{"formula": "amorphous phase of In-Ga-Zn-O with 2:2:1 cation stoichiometry", "case": "Ga atom (bonded to 5 O at 1.88 to 2.05 Å), quenched sample no. 1, free of defects", "xc": "r2SCAN with semicore states", "remark": "such values missed their lab check; a learned potential made the glass; the sign means little, as η is near 1", "⁷¹Ga quadrupole coupling C_Q (eQV_zz/h) [MHz]": -26.9}
{"formula": "a-InGaO (In:Ga = 1:5)", "case": "Ga atom (bonded to 4 O; 3.72 Å from the defect) at interstitial H (charge -1; as a hydroxyl; nearest metals Ga at 2.5 Å, Ga at 2.5 Å, Ga at 2.7 Å, Ga at 3.0 Å and Ga at 3.1 Å)", "xc": "HSE06 on r2SCAN geometries", "remark": "such values missed their lab check; a learned potential made the glass; metals trap two of the electrons, and in HSE06 such forms are almost never as stable as charge +1; includes a lasting rearrangement of the glass", "⁷¹Ga quadrupole coupling C_Q (eQV_zz/h) [MHz]": 14.9}
{"formula": "amorphous phase of In-Ga-Zn-O with 4:2:3 cation stoichiometry", "case": "Ga atom (bonded to 4 O; 3.61 Å from the defect) at an O vacancy holding two H (charge 0; as two H on metals; the missing O was bonded to 4 In; nearest metals In at 2.1 Å, In at 2.2 Å, In at 2.6 Å, In at 2.6 Å and In at 3.3 Å)", "xc": "LAK on r2SCAN geometries", "remark": "such values missed their lab check; a learned potential made the glass", "⁷¹Ga quadrupole coupling C_Q (eQV_zz/h) [MHz]": -21.7}
{"formula": "Ga2O3 in the amorphous phase", "case": "Ga atom (bonded to 5 O at 1.82 to 2.13 Å), quenched sample no. 3, free of defects", "xc": "r2SCAN meta-GGA", "remark": "such values missed their lab check; a learned potential made the glass", "⁷¹Ga quadrupole coupling C_Q (eQV_zz/h) [MHz]": -24.9, "asymmetry parameter η of the electric field gradient tensor": 0.36}
{"formula": "amorphous phase of In-Ga-Zn-O with 1:3:2 cation stoichiometry", "case": "Ga atom (bonded to 4 O; 3.36 Å from the defect) at an O vacancy holding two H (charge 0; as two H on metals; the missing O was bonded to 2 In, 1 Ga and 1 Zn; nearest metals In at 1.6 Å, Ga at 1.8 Å, Zn at 2.7 Å, In at 3.3 Å and Ga at 3.8 Å)", "xc": "LAK on r2SCAN geometries", "remark": "such values missed their lab check; a learned potential made the glass; the structure isn't a minimum in HSE06; includes a lasting rearrangement of the glass", "⁷¹Ga quadrupole coupling C_Q (eQV_zz/h) [MHz]": -19.5}
{"formula": "a-InGaZnO4 (low density, 5.53 g/cc)", "case": "Ga atom (bonded to 4 O; 3.49 Å from the defect) at an O vacancy (charge +2; the missing O was bonded to 3 In; nearest metals In at 2.3 Å, In at 2.4 Å, In at 3.0 Å, Ga at 3.5 Å and In at 3.6 Å)", "xc": "LAK on r2SCAN geometries", "remark": "such values missed their lab check; a learned potential made the glass; includes a lasting rearrangement of the glass", "⁷¹Ga quadrupole coupling C_Q (eQV_zz/h) [MHz]": -15.3}
{"formula": "amorphous phase of In-Ga-Zn-O with 3:2:1 cation stoichiometry", "case": "Ga atom (bonded to 4 O; 3.38 Å from the defect) at interstitial H (charge +1; as a hydroxyl; nearest metals In at 2.5 Å, In at 2.7 Å, In at 2.7 Å, In at 2.9 Å and Ga at 2.9 Å)", "xc": "LAK on r2SCAN geometries", "remark": "such values missed their lab check; a learned potential made the glass; the sign means little, as η is near 1", "⁷¹Ga quadrupole coupling C_Q (eQV_zz/h) [MHz]": 11.7}
{"formula": "amorphous phase of In-Ga-Zn-O with 2:3:1 cation stoichiometry", "case": "Ga atom (bonded to 5 O; 3.61 Å from the defect) at an O vacancy holding one H (charge +1; as H on metal; the missing O was bonded to 2 In and 1 Ga; nearest metals Ga at 1.7 Å, In at 2.1 Å, In at 3.3 Å, In at 3.5 Å and Ga at 3.6 Å)", "xc": "HSE06 on r2SCAN geometries", "remark": "such values missed their lab check; a learned potential made the glass", "⁷¹Ga quadrupole coupling C_Q (eQV_zz/h) [MHz]": 22.1}
{"formula": "amorphous phase of In-Ga-Zn-O with 1:4:1 cation stoichiometry", "case": "Ga atom (bonded to 5 O; to 4 O without the defect; 1.83 Å from the defect) at an O vacancy (charge +2; the missing O was bonded to 3 Ga; nearest metals Ga at 1.8 Å, Ga at 2.1 Å, Ga at 2.3 Å, In at 2.8 Å and Ga at 3.3 Å)", "xc": "r2SCAN meta-GGA", "remark": "such values missed their lab check; a learned potential made the glass; includes a lasting rearrangement of the glass", "⁷¹Ga quadrupole coupling C_Q (eQV_zz/h) [MHz]": -13.0, "asymmetry parameter η of the electric field gradient tensor": 0.84}
{"formula": "amorphous phase of In-Ga-Zn-O with 3:1:2 cation stoichiometry", "case": "Ga atom (bonded to 4 O at 1.84 to 1.88 Å) (the lower in coupling of 2 such), quenched sample no. 4, free of defects", "xc": "r2SCAN meta-GGA", "remark": "such values missed their lab check; a learned potential made the glass", "⁷¹Ga quadrupole coupling C_Q (eQV_zz/h) [MHz]": -14.2, "asymmetry parameter η of the electric field gradient tensor": 0.57}
{"formula": "amorphous phase of In-Ga-Zn-O with 2:1:1 cation stoichiometry", "case": "Ga atom (bonded to 4 O; 3.97 Å from the defect) at an O vacancy holding one H (charge +1; as H on metal; the missing O was bonded to 2 In and 1 Ga; nearest metals In at 2.1 Å, In at 2.1 Å, Ga at 2.8 Å, Zn at 3.7 Å and Ga at 3.9 Å)", "xc": "HSE06 on r2SCAN geometries", "remark": "such values missed their lab check; a learned potential made the glass; includes a lasting rearrangement of the glass", "⁷¹Ga quadrupole coupling C_Q (eQV_zz/h) [MHz]": 26.9}
{"formula": "a-InGaO (In:Ga = 1:2)", "case": "Ga atom (bonded to 4 O; 3.39 Å from the defect) at interstitial H (charge -1; as H on metal; nearest metals In at 1.8 Å, Ga at 2.1 Å, Ga at 3.1 Å, Ga at 3.4 Å and Ga at 3.7 Å)", "xc": "LAK on r2SCAN geometries", "remark": "such values missed their lab check; a learned potential made the glass; usually not the lowest form at this charge", "⁷¹Ga quadrupole coupling C_Q (eQV_zz/h) [MHz]": 6.1}
{"formula": "amorphous phase of In-Ga-Zn-O with 2:1:2 cation stoichiometry", "case": "Ga atom (neighbours O at 1.89, 1.95, 1.96 and 2.00 Å; H at 1.69 Å; nearest metal In at 2.96 Å; 1.69 Å from the defect) at an O vacancy holding two H (charge 0; as two H on metals; the missing O was bonded to 2 In, 1 Ga and 1 Zn; nearest metals Zn at 1.9 Å, In at 2.2 Å, Ga at 2.3 Å, In at 2.6 Å and Zn at 3.1 Å)", "xc": "HSE06 on r2SCAN geometries", "remark": "such values missed their lab check; a learned potential made the glass; includes a lasting rearrangement of the glass", "⁷¹Ga quadrupole coupling C_Q (eQV_zz/h) [MHz]": 21.2, "asymmetry parameter η of the electric field gradient tensor": 0.14}
{"formula": "amorphous In-Ga oxide (In:Ga = 1:1)", "case": "Ga atom (bonded to 4 O; 3.25 Å from the defect) at an O vacancy (charge +2; the missing O was bonded to 3 In; nearest metals In at 1.9 Å, In at 2.3 Å, In at 2.4 Å, In at 3.1 Å and Ga at 3.2 Å)", "xc": "r2SCAN meta-GGA", "remark": "such values missed their lab check; a learned potential made the glass", "⁷¹Ga quadrupole coupling C_Q (eQV_zz/h) [MHz]": -14.7, "asymmetry parameter η of the electric field gradient tensor": 0.32}
{"formula": "amorphous phase of In-Ga-Zn-O with 1:1:2 cation stoichiometry", "case": "Ga atom (bonded to 4 O at 1.82 to 1.91 Å) (the higher in coupling of 2 such), quenched sample no. 1, free of defects", "xc": "r2SCAN with semicore states", "remark": "such values missed their lab check; a learned potential made the glass", "⁷¹Ga quadrupole coupling C_Q (eQV_zz/h) [MHz]": 23.6}
{"formula": "amorphous phase of In-Ga-Zn-O with 2:1:3 cation stoichiometry", "case": "Ga atom (bonded to 5 O at 1.86 to 2.02 Å), quenched sample no. 1, free of defects", "xc": "r2SCAN with semicore states", "remark": "such values missed their lab check; a learned potential made the glass", "⁷¹Ga quadrupole coupling C_Q (eQV_zz/h) [MHz]": 20.3}
{"formula": "a-InGaO (In:Ga = 2:1)", "case": "Ga atom (bonded to 4 O; 2.87 Å from the defect) at an O vacancy holding one H (charge +1; as H on metal; the missing O was bonded to 3 In and 1 Ga; nearest metals In at 2.1 Å, Ga at 2.1 Å, In at 2.4 Å, In at 2.6 Å and In at 3.3 Å)", "xc": "r2SCAN meta-GGA", "remark": "such values missed their lab check; a learned potential made the glass", "⁷¹Ga quadrupole coupling C_Q (eQV_zz/h) [MHz]": 16.4, "asymmetry parameter η of the electric field gradient tensor": 0.52}
{"formula": "amorphous phase of In-Ga-Zn-O with 1:3:6 cation stoichiometry", "case": "Ga atom (bonded to 4 O; 3.13 Å from the defect) at interstitial H (charge -1; as H on metal; nearest metals Ga at 1.6 Å, In at 2.4 Å, Zn at 2.9 Å, Ga at 2.9 Å and Ga at 3.0 Å)", "xc": "LAK on r2SCAN geometries", "remark": "such values missed their lab check; a learned potential made the glass; usually not the lowest form at this charge", "⁷¹Ga quadrupole coupling C_Q (eQV_zz/h) [MHz]": 22.5}
{"formula": "amorphous In-Ga-Zn oxide (In:Ga:Zn = 1:1:4)", "case": "Ga atom (neighbours O at 1.80, 1.82, 1.85 and 1.94 Å; nearest metal Zn at 2.67 Å; 3.08 Å from the defect) at an O vacancy (charge +2; the missing O was bonded to 2 Ga and 1 Zn; nearest metals Zn at 2.6 Å, Ga at 3.0 Å, Zn at 3.1 Å, Ga at 3.1 Å and In at 3.1 Å)", "xc": "LAK on r2SCAN geometries", "remark": "such values missed their lab check; a learned potential made the glass; includes a lasting rearrangement of the glass", "⁷¹Ga quadrupole coupling C_Q (eQV_zz/h) [MHz]": 22.3, "asymmetry parameter η of the electric field gradient tensor": 0.64}
{"formula": "a-GaZnO (Ga:Zn = 5:1)", "case": "Ga atom (bonded to 5 O; 2.59 Å from the defect) at an O vacancy holding two H (charge +2; as one H on metal and a hydroxyl; the missing O was bonded to 2 Ga and 2 Zn; nearest metals Ga at 1.8 Å, Zn at 2.2 Å, Ga at 2.3 Å, Zn at 2.5 Å and Ga at 3.2 Å)", "xc": "LAK on r2SCAN geometries", "remark": "such values missed their lab check; a learned potential made the glass", "⁷¹Ga quadrupole coupling C_Q (eQV_zz/h) [MHz]": 8.4}
{"formula": "a-GaZnO (Ga:Zn = 2:1)", "case": "Ga atom (bonded to 4 O; 2.76 Å from the defect) at an O vacancy (charge +2; the missing O was bonded to 3 Ga; nearest metals Ga at 2.2 Å, Ga at 2.2 Å, Ga at 2.8 Å, Ga at 3.3 Å and Zn at 3.4 Å)", "xc": "LAK on r2SCAN geometries", "remark": "such values missed their lab check; a learned potential made the glass; includes a lasting rearrangement of the glass", "⁷¹Ga quadrupole coupling C_Q (eQV_zz/h) [MHz]": 37.6}
{"formula": "amorphous phase of In-Ga-Zn-O with 5:1:6 cation stoichiometry", "case": "Ga atom (bonded to 4 O; 2.91 Å from the defect) at an O vacancy (charge +2; the missing O was bonded to 1 In, 1 Ga and 2 Zn; nearest metals In at 2.2 Å, Zn at 2.6 Å, Zn at 2.8 Å, Ga at 2.9 Å and Zn at 3.0 Å)", "xc": "r2SCAN meta-GGA", "remark": "such values missed their lab check; a learned potential made the glass; the structure isn't a minimum in HSE06", "⁷¹Ga quadrupole coupling C_Q (eQV_zz/h) [MHz]": 19.5, "asymmetry parameter η of the electric field gradient tensor": 0.69}
{"formula": "amorphous phase of In-Ga-Zn-O with 1:2:1 cation stoichiometry", "case": "Ga atom (bonded to 4 O at 1.81 to 1.88 Å), quenched sample no. 2, free of defects", "xc": "LAK on r2SCAN geometries", "remark": "such values missed their lab check; a learned potential made the glass", "⁷¹Ga quadrupole coupling C_Q (eQV_zz/h) [MHz]": 17.3}